Calculated properties

At the r2SCAN level, EuPt4B (space group P6/mmm, no. 191) shows a Fermi-level DOS projected onto Eu 5d orbitals (per eV per Eu atom) of 0.13, a Fermi-level DOS projected onto Eu 4f orbitals (per eV per Eu atom) of 3.31, a Fermi-level DOS projected onto Pt 5d orbitals (per eV per Pt atom) of 0.48 and a Fermi-level DOS projected onto B 2p orbitals (per eV per B atom) of 0.16.

According to r2SCAN with spin–orbit coupling, Cs3P7 (space group P41, no. 76) has a spin splitting of the valence band of 9 meV and a conduction-electron spin splitting of 0.00 meV.

According to r2SCAN, Pd3AuSn6 (space group R-3m, no. 166) has a D(EF) of 0.34 per eV per atom.

At the r2SCAN+rVV10 level, Cs2ReBr5F (space group I4mm) shows an electron band mass of 14.00 m₀.

At the r2SCAN+rVV10 level, BaAg2AlTe4 (space group I-42m, no. 121) shows a volumetric mass density of 5.92 g/cc.

According to r2SCAN, LaPt7Sb2P2 (space group I4/mmm, no. 139) has a ρλ product along the least favorable axis of 27.9 ×10⁻¹⁶ Ω m².

At the r2SCAN+rVV10 level, CdGaIBr4 (space group C2/m) shows an EFG Vzz (Cd) of -2.71 ×10²¹ V/m², a Cd-site field-gradient asymmetry parameter of 0.86, an EFG Vzz (Ga) of -8.15 ×10²¹ V/m², a Ga-site field-gradient asymmetry parameter of 0.70, a Ga NQCC (absolute value) of 33.7 MHz and a highest-frequency Ga NQR line of 18.2 MHz.

According to r2SCAN, Fe2CoAuN (space group P4/mmm, no. 123) has an average interband dielectric loss factor ε″ over the 800–2500 nm band of 25.

According to HSE06, Ba3MnTa2O9 (space group P-3m1, no. 164) has a calculated band gap of 3.5 eV.

According to r2SCAN+rVV10, CuC3NH4I (space group P-1, no. 2) has a single-crystal elastic constant C44 of 18.1 GPa, a single-crystal elastic constant C55 of 8.4 GPa, a single-crystal elastic constant C66 of 8.8 GPa, a single-crystal elastic constant C14 of -0.5 GPa, a single-crystal elastic constant C15 of 0.7 GPa and a single-crystal elastic constant C16 of 0.0 GPa.

According to r2SCAN, NbRu3Al2 (space group P4/mmm, no. 123) has a perceptual lightness L* of 78, a color coordinate a* of -2, a CIELAB b* (+ yellow, − blue) of 2 and a chroma C* of 3.

According to r2SCAN+rVV10, K2MnGeTe4 (space group I-42m, no. 121) has a first-neighbor distance r(Ge–Te) of 2.61 Å, a first-neighbor distance r(Mn–Te) of 2.77 Å and a smallest potassium–potassium separation d_min of 3.53 Å.

According to r2SCAN with spin–orbit coupling, C24H24O2S6 (space group P-1, no. 2) has a spin splitting of the valence band of 0.00 meV, a coefficient α of the SOC-induced valence-band spin splitting of 0.00 eV Å, a conduction-electron spin splitting of 0.00 meV and a spin-splitting coefficient α for conduction electrons of 0.00 eV Å.

At the r2SCAN level, Ba3IrC4 (space group C2/m, no. 12) shows a n(Ba 5p) per atom summed over filled states of 6.0, a centre of gravity of the occupied Ba 5p states with respect to the Fermi energy of -14.15 eV, a n(Ir 5d) per atom summed over filled states of 8.2, a centre of gravity of the occupied Ir 5d states with respect to the Fermi energy of -2.43 eV, a n(C 2p) per atom summed over filled states of 3.4 and a centre of gravity of the occupied C 2p states with respect to the Fermi energy of -4.80 eV.

According to r2SCAN, Mg3CoAl3Ge2 (space group P-62m, no. 189) has a perceptual lightness L* of 83, a color coordinate a* of -2, a CIELAB b* (+ yellow, − blue) of -1 and a chroma C* of 2.

At the r2SCAN level, ZnTeO3 (space group Pbca, no. 61) shows a n(O 2p) per atom summed over filled states of 5.1 and an O 2p-band center vs. VBM (occupied states) of -2.65 eV.